optB88-vdW predicts that WTi3Si4 (Pmm2) (uniaxial [001] strain of -1.5%) has a density of states within about 0.2 eV of the Fermi level of 0.500 states/eV per atom.
r2SCAN predicts that cubic perovskite SrNbO3 (Pm-3m) (at 5 GPa) has a density of states within about 0.2 eV of the Fermi level of 0.232 states/eV per atom.
LDA predicts that ZrAl3-type Pd3Tl (I4/mmm) (remark: doubtful) has a density of states within about 0.2 eV of the Fermi level of 0.326 states/eV per atom.
PBEsol gives VSnS4 (Cmmm) a density of states within about 0.2 eV of the Fermi level of 0.394 states/eV per atom, a spin polarisation near the Fermi level of 63.86 % and a largest spin moment on one atom of 1.102 μB.
PBEsol gives AgAl (Pm) (+1.5% biaxial strain in the (001) plane) a density of states within about 0.2 eV of the Fermi level of 0.288 states/eV per atom, an energy relative to the unstrained cell of 3.462 meV/atom and a mean in-plane stress, positive in tension of 2.316 GPa.
PBE gives TaNbW2Mo2 (Amm2) (+0.8% (100) biaxial strain) a density of states within about 0.2 eV of the Fermi level of 0.483 states/eV per atom.
r2SCAN gives ZrTiSi2 (P2_1/m) (+1.6% (001) biaxial strain) a density of states within about 0.2 eV of the Fermi level of 0.269 states/eV per atom.
r2SCAN gives Hg2STe (P4/mmm) (lattice parameters set to Eu2STe values) a density of states within about 0.2 eV of the Fermi level of 0.607 states/eV per atom and a mean Fermi velocity of 4.761 10⁵ m/s.
PBEsol predicts that ZrWTe8 (P422) (+1.2% (001) biaxial strain) (remark: doubtful) has a density of states within about 0.2 eV of the Fermi level of 0.295 states/eV per atom.
LDA predicts that Cu3Al5 (Pm) (ε_biax = -3.6% in the (001) plane, all other strains zero) has a density of states within about 0.2 eV of the Fermi level of 0.276 states/eV per atom.
PBEsol gives W2CAl (R-3m) (lattice parameters set to W2CSi values) a density of states within about 0.2 eV of the Fermi level of 0.865 states/eV per atom and a mean Fermi velocity of 3.690 10⁵ m/s.
PBE+D4 predicts that CuSe (P42/mmc) has a density of states within about 0.2 eV of the Fermi level of 0.346 states/eV per atom and a mean Fermi velocity of 7.388 10⁵ m/s.
PBE predicts that FePtAuNi (Pmmm) (remark: not the ground state) has a density of states within about 0.2 eV of the Fermi level of 0.957 states/eV per atom, a mean Fermi velocity of 2.652 10⁵ m/s, a spin polarisation near the Fermi level of -68.27 % and a largest spin moment on one atom of 3.169 μB.
LDA (VWN) gives LuNi5 (P6/mmm) a density of states within about 0.2 eV of the Fermi level of 1.152 states/eV per atom, a spin polarisation near the Fermi level of -19.75 % and a largest spin moment on one atom of 0.319 μB.
PBEsol predicts that PdNiIn3 (P3m1) (uniaxial [11-20] strain of +0.75%) has a density of states within about 0.2 eV of the Fermi level of 0.309 states/eV per atom, an energy relative to the unstrained cell of 0.350 meV/atom and a uniaxial stress, positive in tension of 0.806 GPa.
LDA predicts that B2 CoFe (Pm-3m) (at 1.5 GPa) has a density of states within about 0.2 eV of the Fermi level of 0.935 states/eV per atom, a mean Fermi velocity of 3.111 10⁵ m/s, a spin polarisation near the Fermi level of -65.84 % and a largest spin moment on one atom of 2.522 μB. As measured, CoFe (Pm-3m) at ambient pressure has an ordered moment of 2.9 μB (for Fe, ordered alloy, neutron diffraction and magnetometer).
LAK gives TaWN (P3m1) (lattice parameters set to TaWC values) a density of states within about 0.2 eV of the Fermi level of 0.603 states/eV per atom and a mean Fermi velocity of 6.011 10⁵ m/s.
PBE gives Nb3VC2N2 (P3m1) a density of states within about 0.2 eV of the Fermi level of 0.582 states/eV per atom.
PBEsol predicts that ZrHfGe2Si2 (C2) (lattice parameters set to ZrTiGe2Si2 values) has a density of states within about 0.2 eV of the Fermi level of 0.298 states/eV per atom.
optB88-vdW predicts that RuBr3 (P63/mcm) (-2.4% biaxial strain in the (0001) plane) has a density of states within about 0.2 eV of the Fermi level of 0.716 states/eV per atom.
PBE+D3(BJ) gives TiReS2Se2 (P-6m2) a density of states within about 0.2 eV of the Fermi level of 0.682 states/eV per atom, a spin polarisation near the Fermi level of 51.19 % and a largest spin moment on one atom of 0.328 μB.
r2SCAN predicts that CaF2-type cobalt disilicide (+0.75% (001) biaxial strain) has a density of states within about 0.2 eV of the Fermi level of 0.332 states/eV per atom and a mean Fermi velocity of 7.735 10⁵ m/s.
PBEsol gives CdAl4 (R-3m) a density of states within about 0.2 eV of the Fermi level of 0.429 states/eV per atom.
AM05 predicts that TiVSi4 (F222) (-2% (100) biaxial strain) has a density of states within about 0.2 eV of the Fermi level of 0.295 states/eV per atom.